solid Os(C5Me5)H5, P21212 molecular crystal, primitive cell of 4 formula units
functional: rev-vdW-DF2
remark: this method missed its lab check on differences between like compounds; this functional's sublimation energies depend on the pseudopotentials
static sublimation energy (no vibrations): 96.4 kJ/mol
sublimation enthalpy at 298 K: 90.8 kJ/mol
energy to separate the crystal into unrelaxed molecules: 99.1 kJ/mol
energy change of a free molecule on relaxing from its shape in the crystal: -2.7 kJ/mol

pristine β-Si<sub>3</sub>N<sub>4</sub>(0001), C atom (bonded to 3 H and C; 2.6 Å above the adsorbate-free surface's top heavy atom) of intact adsorbed AlEt3, at a coverage of 0.67/nm²
functional: r2SCAN on r2SCAN+rVV10 geometries
remark: the surface is metastable, as it has a lower form; at best metastable, as a reacted form is lower
Bader charge of C (ground state): 0.00 e
Bader charge of C (with the core hole, counting its charge): -1.09 e
adsorbate's gain of Bader electrons with the core hole (which overstates the charge transfer): 0.15

zinc-blende Si<sub>0.5</sub>Ge<sub>0.5</sub>, Ir<sub>Si</sub>, ordered alloy, total magnetic moment 0 μB for q = +1 and 1 μB for q = 0
functional: r2SCAN meta-GGA
remark: such values missed their lab check
emission width at 0 K (electron capture at charge +1): 0.02 eV
emission width at 0 K (hole capture at charge 0): 0.08 eV

beta-Ga2O3 in C2/m, Ge on Ga's site next to Mg on Ga's site, charge +1, spin 1/2, on the Ga site with 4 O at a mean 1.84 Å and the Ga site with 6 O at a mean 2.00 Å, about C1 symmetry, nucleus: O with 2 Ga at 1.90 Å and 1 Mg at 2.10 Å, with the most spin
functional: HSE06 hybrid DFT
net p spin on the atom (in its PAW sphere): 0.486 electrons

cubic La2O3 in Ia-3, Cl on O's site
functional: DD-RSH-CAM
remark: this charge state isn't settled
distance from the Cl atom to its nearest neighbour, La (charge +1): 2.69 Å
displacement of the Cl atom from the lattice site (charge +1): 0.44 Å
distance from the Cl atom to its nearest neighbour, La (charge 0): 2.70 Å
displacement of the Cl atom from the lattice site (charge 0): 0.45 Å

transfer of one hydrogen atom from NH<sub>3</sub>* to the surface, leaving NH<sub>2</sub>*, on Rh(111) initially covered with 1.9 EtCp groups/nm², 1.57 nm² surface supercell
functional: optB88-vdW//rev-vdW-DF2
remark: the same calculation in rev-vdW-DF2 missed its lab check on clean surfaces' barriers
activation barrier from the adsorbed reactant: 1.17 eV
reverse activation barrier from the separately adsorbed products: 1.14 eV
energy of the transition state relative to the gas-phase reactant: 0.45 eV

amorphous gallium zinc oxide with an atomic Ga:Zn ratio of 2:1, Zn atom (neighbours O at 1.89, 1.98, 2.01 and 2.18 Å; nearest metal Zn at 2.92 Å; 4.2 Å from the defect) at an O vacancy holding one H (charge 0; as H on metal; the missing O was bonded to 2 Ga and 1 Zn; nearest metals Ga at 1.8 Å, Ga at 1.8 Å, Zn at 2.2 Å, Ga at 3.0 Å and Zn at 3.1 Å)
functional: HSE06 on r2SCAN geometries
remark: a learned potential made the glass; this form is never the stable one in HSE06
net s spin on the atom (in its PAW sphere): 0.004 electrons
net p spin on the atom (in its PAW sphere): 0.000 electrons
net d spin on the atom (in its PAW sphere): 0.003 electrons

hydroxylated bixbyite In2O3(111), with 3.4 bridging OH per nm², reaction O-H* + Ta(NMe2)5 → O-Ta(NMe2)4* + HNMe2 (first ligand exchange), 1.78 nm² cell
functional: RPBE//r2SCAN+rVV10
remark: r2SCAN+rVV10 missed its lab check on barriers; a barrierless path may exist; charge probably enters the slab's conduction band, so it's sensitive to the k-mesh and method; the path ends above the lowest product, and the step's own rise may be far lower
overall barrier (largest rise from any state to a later one, desorption included): 1.24 eV

Os/Ag(111) (single adatom)
functional: GGA-PBEsol
remark: the same calculation in r2SCAN+rVV10 missed its lab check on barriers
hopping diffusion barrier in the easiest direction: 0.036 eV

hydroxylated ZnO(0001) (wurtzite) with 5.6 μ-OH per nm², reaction O-H* + InCl3 → O-InCl2* + HCl (first ligand exchange), 1.08 nm² surface cell
functional: transition-state theory on r2SCAN+rVV10
remark: this method missed its lab check on barriers; the polar slab has an unscreened field; the products lie above the transition state; the saddle may be that of another motion
log10 of the rate constant of crossing the barrier in s⁻¹ (from an intermediate, 100 °C): -14.9
log10 of the rate constant of crossing the barrier in s⁻¹ (from an intermediate, 200 °C): -8.6
log10 of the rate constant of crossing the barrier in s⁻¹ (from an intermediate, 300 °C): -4.4
log10 of the rate constant of crossing the barrier in s⁻¹ (from an intermediate, 400 °C): -1.5

reaction Al(CH3CH(CH2)CH3)3(g) + 1/2 [Cu(iPr-amd)]2(g) → CuAl(s) + HiPr-amd(g) + 3 CH3C(CH2)CH3(g) + H2(g), HiPr-amd: N,N'-diisopropylacetamidine, iPr-amd: N,N'-diisopropylacetamidinate
functional: optB88-vdW//rev-vdW-DF2
remark: this method missed its lab check, putting depositions too far uphill
electronic reaction energy: 1.18 eV
reaction free energy with each gas at 1 bar (200 °C): -1.80 eV
reaction free energy with each gas at 1 bar (300 °C): -2.35 eV
reaction free energy with each gas at 1 bar (400 °C): -2.90 eV

amorphous In-Ga-Zn oxide (In:Ga:Zn = 3:2:1), Ga atom (bonded to 4 O at 1.81 to 1.91 Å), defect-free, quenched sample 3
functional: r2SCAN with semicore states
remark: such values missed their lab check; a learned potential made the glass
quadrupole coupling C_Q of ⁷¹Ga: 24.0 MHz

monoclinic HfO<sub>2</sub> in P2<sub>1</sub>/c, W<sub>i</sub>, total magnetization (μB): 1 for q = -3, 0 for q = -4
functional: HISS
remark: one charge is never the lowest (negative U)
mass-weighted displacement ΔQ between the charge states (-3/-4): 7.25 amu^½ Å
largest displacement of an atom between the charge states (-3/-4): 0.39 Å

reaction Pt(CH3)3(Cp)* → Pt(cyclo[CCHCHCHCH])(CH3)3* + H* on Si-terminated PtSi(011) (axes b < a < c) precovered with 3.8 N(CH3)2 per nm², 1.58 nm² surface supercell
functional: harmonic transition-state theory on optB88-vdW//rev-vdW-DF2
remark: the same calculation in rev-vdW-DF2 missed its lab check on clean surfaces' barriers; may be too fast, as any rise to the separated fragments isn't counted
log10 of the forward rate constant in s⁻¹ (200 °C): 2.3
log10 of the forward rate constant in s⁻¹ (300 °C): 4.0
log10 of the forward rate constant in s⁻¹ (400 °C): 5.1
log10 of the reaction probability per collision from the gas (300 °C, if the layer doesn't block it): -8.3

cubic BAs in F-43m, P_B at the B core of the 30° Shockley partial dislocation, Burgers vector 1/6⟨112⟩, line along ⟨110⟩, glide plane (111), core structure: glide set, with its core atoms paired along the line, one defect per 13.5 Å of line
functional: r2SCAN meta-GGA
remark: this method missed its lab check in Si; includes the potential of a charged line, which depends on the cell
binding energy to the dislocation (positive if they attract, Fermi level 0.11 eV above the valence band): 1.65 eV
binding energy to the dislocation (positive if they attract, Fermi level 0.7 eV above the valence band): 1.75 eV

single Co adatom on bare rutile TiO2(110), unreacted on the surface
functional: HSE06+D3(BJ)//r2SCAN+rVV10
remark: the same calculation in r2SCAN+rVV10 missed its lab check; an atom lies within the surface; another search's cluster is lower in this method; the program warned about an electronic state; depends on the slab's thickness
binding energy against the free atom (positive if bound): 2.13 eV

gas-phase ligand exchange Pt(CH3)3Cp + GeH4 → PtH(CH3)2Cp + GeH3CH3
functional: ωB97M-V//ωB97X-D3(BJ)
Eckart tunneling factor at the highest transition state (100 °C): 1
Eckart tunneling factor at the highest transition state (200 °C): 1
Eckart tunneling factor at the highest transition state (300 °C): 1
Eckart tunneling factor at the highest transition state (400 °C): 1

orthorhombic PdSi in Pnma, freestanding 0.69 nm (010) film, conduction along [100] at 300 K, 4 atomic planes thick
functional: RPBE on rescaled r2SCAN geometries
remark: not checked against measurements
ballistic conductance per width: 5.04 G₀/nm
ballistic conductance per cross-sectional area: 0.560 ×10¹⁵ S/m²
ratio to the bulk's ballistic conductance per area: 0.964
ratio to the bulk's conductivity (at the same constant relaxation time): 0.705

tetragonal P42/nmc HfO<sub>2</sub> with Sc substituting 12.5% of the cation sites and charge-compensating vacancies on 3.12% of the O sites, coherent with the (111) plane of the polar phase at +2% biaxial strain, in its own most stable orientation, one SQS supercell (Hf<sub>28</sub>Sc<sub>4</sub>O<sub>62</sub>)
functional: HSE06 on r2SCAN+rVV10 geometries
remark: the same calculation in r2SCAN+rVV10 missed its lab check; the tetragonal cell is distorted, and is tetragonal only on average
energy relative to the polar Pca21 film: -4.1 meV per formula unit

Cl substituting for Mo at the coincidence interface of tetragonal MoSi2(110) with Ru(0001), one solute atom per 1.24 nm², matched at 7:19 surface cells, rotated by 4.2°, Ru strained by 1.6% and 1.3%
functional: GGA-PBEsol
remark: the same calculation in r2SCAN missed its lab check; an idealized interface, with no sites tried inside the Ru; the conductor would break within itself first
Rice-Wang change in the work of separation per solute atom (negative if embrittling) (solute on the Ru fracture surface): -4.21 eV

amorphous Al<sub>2</sub>O<sub>3</sub> surface with OH at an areal density of 7.2 nm⁻², Hf atom (bonded to 4 O, and to 3 O of the surface) of intact adsorbed Hf(OEt)4, at a coverage of 0.45/nm²
functional: PBEsol ΔSCF on r2SCAN+rVV10 geometries
remark: not checked against measurements; one small patch, and a learned potential made the glass; the surface is metastable, as it has a lower form; a bond of the surface opens; less sure for a transition metal in a compound
core-level Hf 4f7/2 binding-energy shift (relative to Hf bonded to 4 O in gaseous Hf(OEt)4): -0.43 eV

initially clean monoclinic WO<sub>3</sub>(001) with 5.5 HCl per nm² adsorbed, removal of one surface atom as WO2Cl2(g), surface unit cell of 1.08 nm²
functional: rev-vdW-DF2//r2SCAN+rVV10
remark: not checked against measurements; an upper bound
removal energy (at the easiest site found, with any ligands taken from the surface): 3.57 eV

a Si vacancy near the interface of SiO2 on relaxed Si0.25Ge0.75(001), 1.0 Å into the Si0.25Ge0.75 from interface 1, at a site bonded to 1 Ge + 1 O + 2 Si, Fermi level at the VBM of Si0.25Ge0.75, against Si
functional: r2SCAN meta-GGA
remark: one site in one model; a nearby site is lower; a lower state of another sort isn't counted; includes a wider rearrangement of the stack; its rebonding leaves an atom further out short of a bond; not checked against measurements
formation energy (charge 0): 2.47 eV

H<sub>2</sub>* → 2 H* on the Si-terminated (110) surface of Mo<sub>5</sub>Si<sub>3</sub>
functional: r2SCAN+rVV10//rev-vdW-DF2
remark: not checked against measurements
reaction energy (each species adsorbed separately): -1.17 eV

amorphous indium gallium oxide with an atomic In:Ga ratio of 3:1, O atom (bonded to 3 In and 1 Ga; 3.74 Å from the defect) at interstitial H (charge +1; as a hydroxyl; nearest metals In at 2.6 Å, In at 2.6 Å, In at 2.6 Å, In at 2.8 Å and In at 3.2 Å)
functional: r2SCAN meta-GGA
remark: such values missed their lab check; a learned potential made the glass; includes a lasting rearrangement of the glass
quadrupole coupling C_Q of ¹⁷O: 2.57 MHz
field-gradient asymmetry η: 0.81

cubic diamond (C), Al<sub>C</sub>-N<sub>C</sub> associate, charge -1, spin 1/2, about Cs symmetry, nucleus: C with 3 C at 1.49 to 1.50 Å, with the most spin
functional: HSE06 hybrid DFT
isotropic ¹³C hyperfine coupling a: 193 MHz
axial ¹³C hyperfine coupling b (A∥ = a + 2b): 63.0 MHz
net spin on the atom (in its Voronoi cell): 0.532 electrons
net s spin on the atom (in its PAW sphere): 0.037 electrons
net p spin on the atom (in its PAW sphere): 0.343 electrons

antipolar orthorhombic (Pbca) HfO2 with Al on 3.12% of the cation sites, Y on 3.12% of the cation sites and compensating vacancies on 1.56% of the O sites, stress-free, one quasi-random Hf30AlYO63 cell
functional: HSE06 on r2SCAN+rVV10 geometries
remark: not checked against measurements
highest filled level relative to the polar Pca21 phase's (aligned at the anions): -0.12 eV
lowest empty level relative to the polar Pca21 phase's (aligned at the anions): 0.26 eV

AlN, Li<sub>Al</sub>-S<sub>N</sub> associate, charge +1, spin 1, about Cs symmetry, nucleus: S with 3 Al at 2.22 to 2.25 Å and 1 Li at 2.27 Å, part of the defect, 3.03 Å from the atom with the most spin
functional: HSE06 hybrid DFT
remark: the sign means little, as η is near 1
quadrupole coupling eQVzz/h of ³³S: -3.72 MHz
field-gradient asymmetry η: 0.90

AB-type thermal ALD process for Ir on Ir(100) (A = [Ir(cod)(EtCp)], B = N<sub>2</sub>H<sub>4</sub>), doses: 10 Pa for 2 s then 100 Pa for 10 s, with 5 s purges, cod: 1,5-cyclooctadiene
functional: a mean-field microkinetic model on optB88-vdW//rev-vdW-DF2 (worse than guessing on published processes)
remark: this model missed its lab check; the model has no sink for the precursor's carbon, so any that stays limits growth; no growth of Ir, with solid C favoured; that may be false, as this functional puts deposition too far uphill
net Ir growth per cycle (100 °C): 0.00 atoms/nm²
net Ir growth per cycle (200 °C): 0.00 atoms/nm²

the gas-phase dissociative electron attachment e⁻ + Pt(MeCp) → Pt + MeCp⁻
functional: CCSD(T)//ωB97X-D3(BJ)
remark: not checked against measurements; a ground state's spin is unsure
thermochemical threshold energy at 0 K: 1.05 eV

anatase TiO<sub>2</sub> co-doped with 1 Y and 1 V on Ti sites per 16 formula units, most stable configuration found, cell and ions fully relaxed, P1 symmetry, ideal anatase axes (a ≤ b), single-domain response at fixed strain, T = 0 K
functional: GGA-PBEsol
remark: the same calculation in r2SCAN+rVV10 missed its lab check; seems to include a switch that may be irreversible; the cell is polar, so this may be a frozen ferroelectric's response
permittivity between fields of ±1 MV/cm (along b): 84.2
polarization induced by 1 MV/cm (along b, in the stiffer sense): 4.61 μC/cm²
energy density stored at 1 MV/cm (along b, in the stiffer sense): 2.26 J/cm³
polarization induced by 1 MV/cm (along b, in the softer sense): 10.11 μC/cm²
energy density stored at 1 MV/cm (along b, in the softer sense): 2.73 J/cm³

amorphous In-Ga-Zn-O (In:Ga:Zn = 2:3:1), mean spectrum of 8 random O atoms, defect-free, melt-quenched sample 2, broadened by 1 eV, energy scale aligned to the experimental peak of ZnO
functional: r2SCAN with half a core hole
remark: not checked against measurements; a learned potential made the glass
peak cross-section of the O K-edge absorption (1st of 2 peaks): 0.95 Mb
peak cross-section of the O K-edge absorption (2nd of 2 peaks): 1.01 Mb